Simulation summary

SrCu5Ga7 in Imm2 by r²SCAN → calculated density 7.47 g/cm³, energy relative to competing phases 60 meV atom⁻¹, crystal binding energy relative to isolated atoms 3.36 eV per atom, density of states at the Fermi level 0.27 per eV per atom